Co7Ga (I4/mmm, tetragonal)
functional: PBEsol+DMFT
largest long-lived d-shell local moment in the paramagnetic state: 0.668 Bohr magnetons
maximum instantaneous local moment of a d shell: 1.585 Bohr magnetons
quasiparticle mass renormalization: 2.085

BaCl6Mo (R-3, rhombohedral)
functional: PBEsol+DMFT
largest long-lived d-shell local moment in the paramagnetic state: 1.838 Bohr magnetons
maximum instantaneous local moment of a d shell: 2.249 Bohr magnetons

orthorhombic iron tetraboride, -3% isotropic strain within the (001) plane
functional: PBEsol+DMFT
largest long-lived d-shell local moment in the paramagnetic state: 0.130 Bohr magnetons
maximum instantaneous local moment of a d shell: 1.573 Bohr magnetons
quasiparticle mass renormalization: 1.135

Ti2W3 (R-3m, rhombohedral)
functional: PBEsol+DMFT
largest long-lived d-shell local moment in the paramagnetic state: 0.192 Bohr magnetons
maximum instantaneous local moment of a d shell: 1.612 Bohr magnetons
quasiparticle mass renormalization: 1.119

Al3NiPdPtZr3 (P-6, hexagonal)
functional: PBEsol+DMFT
largest long-lived d-shell local moment in the paramagnetic state: 0.023 Bohr magnetons
maximum instantaneous local moment of a d shell: 0.988 Bohr magnetons
quasiparticle mass renormalization: 1.028

Ti4CoSe8 (C2/m)
functional: PBEsol+DMFT
largest long-lived d-shell local moment in the paramagnetic state: 1.581 Bohr magnetons
maximum instantaneous local moment of a d shell: 1.838 Bohr magnetons

Au2V (Cmcm, orthorhombic)
functional: PBEsol+DMFT
largest long-lived d-shell local moment in the paramagnetic state: 2.377 Bohr magnetons
maximum instantaneous local moment of a d shell: 2.825 Bohr magnetons

Ti5TaSb2 (P-4m2), -2% uniaxial strain along [001]
functional: PBEsol+DMFT
largest long-lived d-shell local moment in the paramagnetic state: 0.321 Bohr magnetons
maximum instantaneous local moment of a d shell: 1.687 Bohr magnetons
quasiparticle mass renormalization: 1.259

Cs2I6LiV (P-3m1, trigonal), under uniaxial strain of +3% in the [0001] direction, other dimensions fixed
functional: PBEsol+DMFT
largest long-lived d-shell local moment in the paramagnetic state: 2.175 Bohr magnetons
maximum instantaneous local moment of a d shell: 2.429 Bohr magnetons

CCr4Cu2N (Pmm2, orthorhombic), under uniaxial strain of +1.5% in the [001] direction, other dimensions fixed
functional: PBEsol+DMFT
remark: doubtful: differences from other cells or methods may come from unequal k-meshes, smearings or other settings
largest long-lived d-shell local moment in the paramagnetic state: 1.178 Bohr magnetons
maximum instantaneous local moment of a d shell: 2.394 Bohr magnetons
quasiparticle mass renormalization: 1.791

MoNbSe8Ti2 (Cm, monoclinic), +1.5% biaxial strain in (100), no Poisson relaxation
functional: PBEsol+DMFT
largest long-lived d-shell local moment in the paramagnetic state: 0.466 Bohr magnetons
maximum instantaneous local moment of a d shell: 1.853 Bohr magnetons
quasiparticle mass renormalization: 1.269

CoLu (R-3m, rhombohedral)
functional: PBEsol+DMFT
largest long-lived d-shell local moment in the paramagnetic state: 0.494 Bohr magnetons
maximum instantaneous local moment of a d shell: 1.480 Bohr magnetons
quasiparticle mass renormalization: 1.873

Pt3S3Se5Ti (P3m1, trigonal)
functional: PBEsol+DMFT
largest long-lived d-shell local moment in the paramagnetic state: 0.038 Bohr magnetons
maximum instantaneous local moment of a d shell: 1.456 Bohr magnetons

Ni7Ta (Fm-3m, cubic), at the lattice parameters of CrNi7
functional: PBEsol+DMFT
largest long-lived d-shell local moment in the paramagnetic state: 0.307 Bohr magnetons
maximum instantaneous local moment of a d shell: 1.052 Bohr magnetons
quasiparticle mass renormalization: 1.650

Cl6InKTiTl (R3, rhombohedral), +2% biaxial strain in (11-20), no Poisson relaxation
functional: PBEsol+DMFT
largest long-lived d-shell local moment in the paramagnetic state: 1.008 Bohr magnetons
maximum instantaneous local moment of a d shell: 1.390 Bohr magnetons

Al2Co2CuHfIr2 (P-4m2, tetragonal)
functional: PBEsol+DMFT
largest long-lived d-shell local moment in the paramagnetic state: 0.254 Bohr magnetons
maximum instantaneous local moment of a d shell: 1.419 Bohr magnetons
quasiparticle mass renormalization: 1.452

MoNb12W3 (I4/mmm, tetragonal), +1% isotropic strain within the (001) plane
functional: PBEsol+DMFT
largest long-lived d-shell local moment in the paramagnetic state: 0.120 Bohr magnetons
maximum instantaneous local moment of a d shell: 1.767 Bohr magnetons
quasiparticle mass renormalization: 1.091

AgAl3Ti (P3m1, trigonal)
functional: PBEsol+DMFT
largest long-lived d-shell local moment in the paramagnetic state: 0.267 Bohr magnetons
maximum instantaneous local moment of a d shell: 1.712 Bohr magnetons
quasiparticle mass renormalization: 1.171

As2CMn6 (P-31m, trigonal), at 10 GPa
functional: PBEsol+DMFT
largest long-lived d-shell local moment in the paramagnetic state: 0.617 Bohr magnetons
maximum instantaneous local moment of a d shell: 2.083 Bohr magnetons
quasiparticle mass renormalization: 1.743

Co3CuPt2 (C2/m, monoclinic), -2.25% isotropic strain within the (001) plane
functional: PBEsol+DMFT
largest long-lived d-shell local moment in the paramagnetic state: 1.210 Bohr magnetons
maximum instantaneous local moment of a d shell: 1.754 Bohr magnetons
quasiparticle mass renormalization: 2.662

Ni2N (dinickel nitride) (P4_2/mnm, tetragonal)
functional: PBEsol+DMFT
largest long-lived d-shell local moment in the paramagnetic state: 0.144 Bohr magnetons
maximum instantaneous local moment of a d shell: 1.111 Bohr magnetons
quasiparticle mass renormalization: 1.445

Cr2AgCu (P4/mmm)
functional: PBEsol+DMFT
largest long-lived d-shell local moment in the paramagnetic state: 3.899 Bohr magnetons
maximum instantaneous local moment of a d shell: 4.059 Bohr magnetons

CuIrNi6 (P4/mmm, tetragonal)
functional: PBEsol+DMFT
largest long-lived d-shell local moment in the paramagnetic state: 0.312 Bohr magnetons
maximum instantaneous local moment of a d shell: 1.054 Bohr magnetons
quasiparticle mass renormalization: 1.732

La6Co2Ni (P-31m)
functional: PBEsol+DMFT
largest long-lived d-shell local moment in the paramagnetic state: 0.006 Bohr magnetons
maximum instantaneous local moment of a d shell: 1.385 Bohr magnetons
quasiparticle mass renormalization: 1.031